Computed values

Crystal	Case	Method	Remark	E_seg relative to a substitutional site in bulk IrAl (negative if bound) [eV]
substitutional Ir on the Al site at the Σ3 (112)[1-10] symmetric tilt grain boundary of CsCl-type IrAl	one antisite atom per 0.88 nm², at an Al site 1.3 Å from the boundary plane	r2SCAN	not checked against measurements	-1.69